- Ba2AuSn3 [#69], Sb_Sn defect (site 1 of 2), 1 in 12: r²SCAN+SOC density of states within about 0.4 eV of the Fermi energy 0.340 states/eV per atom
- VPt7 [#139]: PET-OMat-S (machine-learned potential) K0 238 GPa
- Ta4Mo2RuCo [#166]: PBEsol+DMFT largest local d moment surviving at long times in the paramagnet 0.828 μB, largest instantaneous d-shell moment m_inst 1.663 μB
- Zr3NbS8 [#166], S_i⁰ defect, 24-atom cell, from the pure elements: HSE06 hybrid DFT (remark: doubtful: it includes the strain energy of another functional's geometry) ΔEf 1.1 eV